First-principles data

- product complex of the gas-phase protonolysis V(N(CH3)2)4 + CH3OH → V(N(CH3)2)3(CH3O) + HN(CH3)2, doublet spin state: PBE0-D3(BJ)//ωB97X-D3(BJ) (remark: not checked against measurements) ΔH(298 K) relative to separated reactants -48.8 kJ/mol
- pre-abstraction complex for Ta(CH3)3Cl2 + F → Ta(CH2)(CH3)2Cl2 + HF (gas phase), doublet spin state: PW6B95-D3(BJ)//ωB97X-D3(BJ) (remark: not checked against measurements) ΔH(298 K) relative to separated reactants -308.6 kJ/mol
- the reactant complex of the gas-phase protolysis WOCl4 + HN(CH3)2 → WO(N(CH3)2)Cl3 + HCl, singlet: r2SCAN-D4//ωB97X-D3(BJ) (remark: not checked against measurements) ΔH(298 K) relative to separated reactants -96.8 kJ/mol
- reactant complex of the gas-phase protolysis Ti(N(CH3)2)2Cl2 + CH3OH → Ti(N(CH3)2)(CH3O)Cl2 + HN(CH3)2, spin singlet: PW6B95-D3(BJ)//ωB97X-D3(BJ) (remark: not checked against measurements) ΔH(298 K) relative to separated reactants -38.8 kJ/mol
- the reactant complex of the gas-phase ligand exchange ScCl3 + SiF4 → ScCl2F + SiClF3, singlet: PW6B95-D3(BJ)//ωB97X-D3(BJ) (remark: not checked against measurements) ΔH(298 K) relative to separated reactants -47.9 kJ/mol
- prereaction complex for gas-phase formation of Ti(CH3O)(CH3)Cl2 and HCl from Ti(CH3)Cl3 and CH3OH by protonolysis, spin singlet: PBE0-D3(BJ)//ωB97X-D3(BJ) (remark: not checked against measurements) ΔH(298 K) relative to separated reactants -40.9 kJ/mol
- the reactant complex of the gas-phase ligand exchange Ir(EtCp)(CO)2 + AlH3 → IrH(CO)2 + AlH2(EtCp), singlet: PBE0-D3(BJ)//ωB97X-D3(BJ) (remark: not checked against measurements) ΔH(298 K) relative to separated reactants -88.5 kJ/mol
- the reactant complex of the gas-phase protolysis Mo(N(CH3)2)4 + N2H4 → Mo(N(CH3)2)3(NH2NH) + HN(CH3)2, singlet: ωB97M-V//ωB97X-D3(BJ) (remark: not checked against measurements) ΔH(298 K) relative to separated reactants -22.3 kJ/mol